DFT results

Calculations on the point defect Ruᵢ in ScAl₇N₈ [Cm] (ordered phase of the alloy) with DFT-HSE06 (remark: a lower state may be missing; less sure for a partly filled d or f shell; the host's gap may be too narrow; this method missed its lab check) yield a transition level above valence band (+3/+2) of 0.98 eV, a transition level below conduction band (+3/+2) of 4.40 eV, a transition level above valence band (+2/+1) of 3.27 eV and a transition level below conduction band (+2/+1) of 2.11 eV.
With G0W0 from r²SCAN + r²SCAN relaxation energies, we obtain for S on O's site in Dy2O3 [Ia-3] (remark: the host's gap may be too narrow; the carriers probably lie mostly on the host's atoms; not converged with the cell's size; not checked against measurements; 4f levels left out) a transition level above valence band (+2/0) of 1.77 eV.
With DFT-HSE06, we obtain for Ru adsorbed on free-standing single-layer 2H-MoS₂ (remark: such values missed their lab check) a transition level above valence band (+1/0) of 1.05 eV, a transition level below conduction band (+1/0) of 1.17 eV, a transition level relative to the vacuum level (+1/0) of -5.33 eV, a transition level above valence band (0/-1) of 2.05 eV, a transition level below conduction band (0/-1) of 0.17 eV and a transition level relative to the vacuum level (0/-1) of -4.33 eV.
With DD-RSH-CAM, we obtain for the point defect Nb_Mo in 2H-molybdenum ditelluride (remark: may be too deep; less sure for a partly filled d or f shell; this method missed its lab check) a transition level above valence band (0/-1) of 0.20 eV and a transition level below conduction band (0/-1) of 0.94 eV.
With G0W0 from r²SCAN + r²SCAN relaxation energies, we obtain for the point defect Hᵢ in zinc-blende aluminium phosphide (remark: not converged with the cell's size; not checked against measurements) a transition level above valence band (+1/-1) of 1.55 eV.
With DD-RSH-CAM, we obtain for Fe on Al's site in YAl3N4 [Cm] (an ordered alloy, on the 2a site with 4 N neighbours at a mean 1.96 Å) (remark: less sure for a partly filled d or f shell; this method missed its lab check) a transition level above valence band (+2/0) of 0.69 eV, a transition level below conduction band (+2/0) of 3.58 eV, a transition level above valence band (0/-1) of 2.96 eV and a transition level below conduction band (0/-1) of 1.31 eV.
Calculations on the point defect H_As in In₃AlAs₄ [P4̄3m] (ordered phase of the alloy) with G0W0 from r²SCAN + r²SCAN+rVV10 relaxation energies (remark: spin-orbit coupling matters here, and is left out; not converged with the cell's size; not checked against measurements) yield a transition level above valence band (+2/0) of 0.44 eV.
With DFT-HSE06, we obtain for the point defect Mgᵢ in rutile titania (remark: a lower state may be missing; the host's gap is unsure; this method missed its lab check) a transition level above valence band (+2/+1) of 3.28 eV and a transition level below conduction band (+2/+1) of 0.13 eV.
With DFT-r2SCAN, we obtain for C on O's site next to interstitial Cu in monoclinic HfO2 [P21/c] (in its lowest form at each charge) (remark: not checked against measurements) a transition level above valence band (0/-1) of 2.23 eV, a pressure coefficient of the transition level's height above the valence band (0/-1) of 15 meV/GPa and a pressure coefficient of the transition level's depth below the conduction band (0/-1) of -10 meV/GPa.
Calculations on the point defect Mo_Ge in diamond-cubic germanium with DFT-HSE06 (remark: an unsure finite-size correction; spin-orbit coupling matters here, and is left out; less sure for a partly filled d or f shell; a charge may not be stable; this method missed its lab check) yield a transition level above valence band (0/-1) of 0.70 eV and a transition level below conduction band (0/-1) of 0.06 eV.
Calculations on N on O's site in amorphous In2O3 (at an O site originally bonded to In at 2.09 Å, In at 2.14 Å, In at 2.21 Å, In at 2.27 Å) with DFT-r2SCAN (remark: a learned potential made the glass; not checked against measurements, and a related check on crystals missed; one site in one model) yield a transition level above valence band (+1/-1) of 0.88 eV.
With DFT-HSE06, we obtain for a nearest-neighbor Nᵢ–Hᵢ pair in 4H-silicon carbide (ground-state structure at each charge state q) (remark: not checked against measurements) a transition level above valence band (+1/0) of 0.57 eV, a pressure coefficient of the transition level's height above the valence band (+1/0) of 4 meV/GPa and a pressure coefficient of the transition level's depth below the conduction band (+1/0) of -2 meV/GPa.
With DFT-r2SCAN, we obtain for the point defect Se_C in diamond (carbon) (ground-state structure at each charge state q) a transition level above valence band (+2/+1) of 2.28 eV, a pressure coefficient of the transition level's height above the valence band (+2/+1) of 5 meV/GPa and a pressure coefficient of the transition level's depth below the conduction band (+2/+1) of 0 meV/GPa.
With DD-r²SCAN, we obtain for a vacancy of O next to a vacancy of Zn in InGaZnO4 [P2/m] (with its cations ordered, on the O site with 2 Ga + 2 Zn neighbours at a mean 1.99 Å, net spin 0 μB at charge +2 and 1 μB at charge +1, in a metastable form at charge +1) (remark: one charge is never the lowest (negative U)) a transition level above valence band (+2/+1) of 3.54 eV and a transition level below conduction band (+2/+1) of 0.54 eV.
With r²SCAN with HSE06 band edges + a hydrogenic model with r²SCAN's band mass, we obtain for the point defect Bi_Si in zinc-blende GeSi [F4̄3m] (remark: spin-orbit coupling matters here, and is left out; this method missed its lab check) a transition level above valence band (+1/0) of 1.07 eV and a transition level below conduction band (+1/0) of 0.02 eV.
Calculations on the point defect Hᵢ in wurtzite aluminum nitride [P6₃mc] with DFT-HSE06 (remark: the host's gap may be too narrow) yield a transition level above valence band (+1/-1) of 3.22 eV and a transition level below conduction band (+1/-1) of 2.37 eV.